A silicon–titanium defect pair (Si_C–Ti_Si) in 4H-silicon carbide [#186] (4H polytype, charge +3, spin 1/2, on the quasi-cubic site of C and the quasi-cubic site of Si, about Cs symmetry, nucleus: Si with 3 C at 1.87 to 1.91 Å, 2.65 Å from the atom with the most spin, mean of 2 alike) was studied in DD-PBE0 on HSE06 geometries (remark: the ground state is unsure; the isotropic part lacks core polarization), where its isotropic ²⁹Si hyperfine coupling a equals -41.6 MHz and its axial ²⁹Si hyperfine coupling b (A∥ = a + 2b) equals -13.5 MHz.